First-principles data

r2SCAN predicts that MoWN in P2/m, monoclinic has a formation energy per atom of -0.23 eV atom⁻¹.